DFT results

crystal, symmetry, system, functional, calculated smallest direct gap [eV]
tetragonal Rb3TlCl4, I4/mmm, -1.5% biaxial strain in the (100) plane, DFT-r2SCAN, 4.213